First-principles data

Formula & Symmetry & Functional & Formation energy [eV atom⁻¹] \\
\hline
Ga3BAsBi3 & Cm & PBEsol & 0.19 \\